We ran transition-state theory on ωB97M-V//r²SCAN+rVV10 on the reaction [C4H7O2]* + Hf(NMe2)4 → NMe2* + [C4H7O2]Hf(NMe2)3 (Hf(NMe2)4 = tetrakis(dimethylamido)hafnium) at a full inhibitor layer of butanoic acid (bound by nPrCOOH + NH2* → C4H7O2* + NH3; 4.3 per nm²), less one molecule per cell, on amorphous Si3N4 surface with 4.3 NH2 nm⁻² and 4.3 NH nm⁻² (1.16 nm² supercell, gas pressure 10 Pa) (remark: not checked against measurements; a higher saddle may lie on the way; its edge-sharing tetrahedra may be unusually reactive; one patch of a glass that a learned potential made; the slab has a lower form; with estimated vibrations) and found that its log10 of the net rate per site in s⁻¹, ignoring competing reactions (150 °C) is -30.8, its log10 of the net rate per site in s⁻¹, ignoring competing reactions (250 °C) is -26.2 and its log10 of the net rate per site in s⁻¹, ignoring competing reactions (350 °C) is -23.1.
We ran transition-state theory on optB88-vdW//r²SCAN+rVV10 on the reaction Mo(NMe2)4 → C8H23MoN4* + H* (by C-H scission; Mo(NMe2)4 = tetrakis(dimethylamido)molybdenum) at a full inhibitor layer of aniline (bound by aniline → C6H6N* + ½ H2; 2.6 per nm²), less one molecule per cell, on bare molybdenum(110) (1.54 nm² supercell, gas pressure 10 Pa) (remark: not checked against measurements; assumes that the H is carried off; its electronic state is in doubt; with estimated vibrations) and found that its log10 of the net rate per site in s⁻¹, ignoring competing reactions (150 °C) is 0.2, its log10 of the net rate per site in s⁻¹, ignoring competing reactions (250 °C) is -0.9 and its log10 of the net rate per site in s⁻¹, ignoring competing reactions (350 °C) is -1.6.
When the reaction O-H* + Si(nPr)(OMe)3 → O-Si(nPr)(OMe)2* + MeOH (Si(nPr)(OMe)3 = trimethoxy(propyl)silane) on amorphous Ta2O5 with 4.7 OH per 100 Å² of surface (1.27 nm² supercell, gas pressure 10 Pa) is calculated with transition-state theory on HSE06-D3(BJ)//r²SCAN+rVV10 (remark: r2SCAN+rVV10 missed its lab check on sticking probabilities; one patch of a glass that a learned potential made; other bonds change too; the saddle may be that of another motion; the slab has a lower form), the log10 of the net rate per site in s⁻¹, ignoring competing reactions (150 °C) is -0.5, the log10 of the net rate per site in s⁻¹, ignoring competing reactions (250 °C) is 0.1, the log10 of the net rate per site in s⁻¹, ignoring competing reactions (350 °C) is -0.6 and the log10 of the net rate per site in s⁻¹, ignoring competing reactions (450 °C) is -1.1.
We ran transition-state theory on r²SCAN+rVV10 on the reaction Si-H* + HfCp2Me2 → Si-Me* + HfH(C5H5)2Me (HfCp2Me2 = bis(cyclopentadienyl)dimethylhafnium) on Si(100)-(2×1), with one H on each dimer atom (1.18 nm² cell, gas at 10 Pa) (remark: this method missed its lab check on sticking probabilities; with estimated vibrations) and found that its log10 of the net rate per site in s⁻¹, ignoring competing reactions (150 °C) is -11.1, its log10 of the net rate per site in s⁻¹, ignoring competing reactions (250 °C) is -9.5, its log10 of the net rate per site in s⁻¹, ignoring competing reactions (350 °C) is -8.4 and its log10 of the net rate per site in s⁻¹, ignoring competing reactions (450 °C) is -7.6.
When the reaction O-H* + GeH4 → O-GeH3* + H2 on amorphous HfO2 with 6.7 OH per 100 Å² of surface (1.19 nm² supercell, gas pressure 10 Pa) is calculated with transition-state theory on ωB97M-V//r²SCAN+rVV10 (remark: r2SCAN+rVV10 missed its lab check on sticking probabilities; one patch of a glass that a learned potential made), the log10 of the net rate per site in s⁻¹, ignoring competing reactions (150 °C) is -13.6, the log10 of the net rate per site in s⁻¹, ignoring competing reactions (250 °C) is -10.9, the log10 of the net rate per site in s⁻¹, ignoring competing reactions (350 °C) is -9.1 and the log10 of the net rate per site in s⁻¹, ignoring competing reactions (450 °C) is -7.7.
We ran transition-state theory on optB88-vdW//r²SCAN+rVV10 on the reaction HfCp(NMe2)3 → Hf(C5H5)(NMe2)2* + NMe2* (HfCp(NMe2)3 = (cyclopentadienyl)tris(dimethylamido)hafnium) at a full inhibitor layer of 3-hexyne (bound by hexyne → C6H9* + ½ H2; 3.2 per nm²) on bare ruthenium(0001) (1.57 nm² supercell, gas pressure 10 Pa) (remark: not checked against measurements; from a constrained structure, not a true saddle; the final products' energy is unknown; the inhibitors move aside, over an unknown barrier; with estimated vibrations) and found that its log10 of the net rate per site in s⁻¹, ignoring competing reactions (150 °C) is -39.0, its log10 of the net rate per site in s⁻¹, ignoring competing reactions (250 °C) is -32.9 and its log10 of the net rate per site in s⁻¹, ignoring competing reactions (350 °C) is -28.7.
When the reaction O-H* + MoCl5 → O-MoCl4* + HCl on amorphous SiO2 with 4.1 OH per 100 Å² of surface (1.45 nm² supercell, gas pressure 10 Pa) is calculated with transition-state theory on HSE06-D3(BJ)//r²SCAN+rVV10 (remark: r2SCAN+rVV10 missed its lab check on sticking probabilities; a lower path may exist; one patch of a glass that a learned potential made; the slab has a lower form), the log10 of the net rate per site in s⁻¹, ignoring competing reactions (150 °C) is 4.2, the log10 of the net rate per site in s⁻¹, ignoring competing reactions (250 °C) is 3.8, the log10 of the net rate per site in s⁻¹, ignoring competing reactions (350 °C) is 3.3 and the log10 of the net rate per site in s⁻¹, ignoring competing reactions (450 °C) is 2.8.
When the reaction [C5H4N]* + Mo(NtBu)2(NMe2)2 → NMe2* + [C5H4N]Mo(NtBu)2(NMe2)* (Mo(NtBu)2(NMe2)2 = bis(tert-butylimido)bis(dimethylamido)molybdenum) at a full inhibitor layer of pyridine (bound by pyridine → C5H4N* + ½ H2; 4.7 per nm²), less one molecule per cell, on bare tungsten(110) (1.48 nm² supercell, gas pressure 10 Pa) is calculated with transition-state theory on optB88-vdW//r²SCAN+rVV10 (remark: not checked against measurements; the product can fall back, so it assumes a further step that takes 1 s; with estimated vibrations), the log10 of the net rate per site in s⁻¹, ignoring competing reactions (150 °C) is -31.6, the log10 of the net rate per site in s⁻¹, ignoring competing reactions (250 °C) is -29.3 and the log10 of the net rate per site in s⁻¹, ignoring competing reactions (350 °C) is -27.7.
When the reaction Ru(EtCp)(dmpd) → Ru(EtCp)* + dmpd* (Ru(EtCp)(dmpd) = (2,4-dimethylpentadienyl)(ethylcyclopentadienyl)ruthenium) at a full inhibitor layer of acetylacetone (enol) (bound by Hacac → C5H7O2* + ½ H2; 3.4 per nm²) on clean TiN(100) surface (1.78 nm² supercell, gas pressure 10 Pa) is calculated with transition-state theory on rev-vdW-DF2//r²SCAN+rVV10 (remark: not checked against measurements; a surface atom is drawn up, over an unknown barrier; from a constrained structure, not a true saddle; its electronic state is in doubt; the final products' energy is unknown; with estimated vibrations), the log10 of the net rate per site in s⁻¹, ignoring competing reactions (150 °C) is -81.8, the log10 of the net rate per site in s⁻¹, ignoring competing reactions (250 °C) is -66.4 and the log10 of the net rate per site in s⁻¹, ignoring competing reactions (350 °C) is -56.0.
We ran transition-state theory on rev-vdW-DF2//r²SCAN+rVV10 on the reaction CF3C2H4SH → C3H4F3S* + H* (by C-H scission) on bare copper(111) (0.88 nm² supercell, gas pressure 10 Pa) (remark: this method missed its lab check on sticking probabilities; assumes that the H is carried off; with estimated vibrations) and found that its log10 of the net rate per site in s⁻¹, ignoring competing reactions (150 °C) is -8.9, its log10 of the net rate per site in s⁻¹, ignoring competing reactions (250 °C) is -7.3, its log10 of the net rate per site in s⁻¹, ignoring competing reactions (350 °C) is -6.2 and its log10 of the net rate per site in s⁻¹, ignoring competing reactions (450 °C) is -5.3.
When the reaction O-H* + Hf(NMe2)4 → O-Hf(NMe2)3* + HNMe2 (Hf(NMe2)4 = tetrakis(dimethylamido)hafnium) at a full inhibitor layer of butanethiol (bound by BuSH + OH* → C4H9S* + H2O; 5.2 per nm²), less one molecule per cell, on amorphous InGaZnO4 with 6.9 OH per nm² (1.16 nm² cell, gas at 10 Pa) is calculated with transition-state theory on optB88-vdW//r²SCAN+rVV10 (remark: not checked against measurements; a surface atom is drawn up, over an unknown barrier; an unconfirmed saddle; one patch of a glass that a learned potential made; the slab has a lower form; with estimated vibrations), the log10 of the net rate per site in s⁻¹, ignoring competing reactions (150 °C) is -12.2, the log10 of the net rate per site in s⁻¹, ignoring competing reactions (250 °C) is -10.9 and the log10 of the net rate per site in s⁻¹, ignoring competing reactions (350 °C) is -10.0.
We ran transition-state theory on r²SCAN+rVV10 on the reaction O-H* + Mo(MeCp)(CO)2(NO) → O-Mo(CO)2(NO)* + MeCpH (Mo(MeCp)(CO)2(NO) = dicarbonyl(methylcyclopentadienyl)(nitrosyl)molybdenum) at a full inhibitor layer of acetylacetone (enol) (bound by Hacac + OH* → C5H7O2* + H2O; 3.6 per nm²), less one molecule per cell, on amorphous Al2O3 with 7.2 OH per 100 Å² of surface (1.11 nm² supercell, gas pressure 10 Pa) (remark: not checked against measurements; one patch of a glass that a learned potential made; the slab has a lower form; with estimated vibrations) and found that its log10 of the net rate per site in s⁻¹, ignoring competing reactions (150 °C) is -15.6, its log10 of the net rate per site in s⁻¹, ignoring competing reactions (250 °C) is -13.0 and its log10 of the net rate per site in s⁻¹, ignoring competing reactions (350 °C) is -11.3.
When the reaction MoO2Cl2 → MoOCl2* + O* on clean TiC(100) surface (1.21 nm² supercell, gas pressure 10 Pa) is calculated with transition-state theory on r²SCAN+rVV10 (remark: this method missed its lab check on sticking probabilities; a higher saddle may lie on the way; a structure isn't fully relaxed; the product can fall back, so it assumes a further step that takes 1 s; with estimated vibrations), the log10 of the net rate per site in s⁻¹, ignoring competing reactions (150 °C) is -14.2, the log10 of the net rate per site in s⁻¹, ignoring competing reactions (250 °C) is -11.2, the log10 of the net rate per site in s⁻¹, ignoring competing reactions (350 °C) is -9.1 and the log10 of the net rate per site in s⁻¹, ignoring competing reactions (450 °C) is -7.7.
When the reaction Hf(NMe2)4 → HfC8H24N4(H)* (in which the surface's O-H bond parts, with what it took from the surface in brackets; Hf(NMe2)4 = tetrakis(dimethylamido)hafnium) on amorphous Si2N2O slab bearing NH2 (1.7 nm⁻²), OH (3.4 nm⁻²) and NH (3.4 nm⁻²) (1.18 nm² supercell, gas pressure 10 Pa) is calculated with transition-state theory on optB88-vdW//r²SCAN+rVV10 (remark: r2SCAN+rVV10 missed its lab check on sticking probabilities; crowded by its periodic images; from a constrained structure, not a true saddle; its edge-sharing tetrahedra may be unusually reactive; one patch of a glass that a learned potential made; the adsorbed molecule has a nearly broken bond; the product can fall back, so it assumes a further step that takes 1 s; the slab has a lower form; with estimated vibrations), the log10 of the net rate per site in s⁻¹, ignoring competing reactions (150 °C) is -3.5, the log10 of the net rate per site in s⁻¹, ignoring competing reactions (250 °C) is -6.9, the log10 of the net rate per site in s⁻¹, ignoring competing reactions (350 °C) is -9.2 and the log10 of the net rate per site in s⁻¹, ignoring competing reactions (450 °C) is -10.9.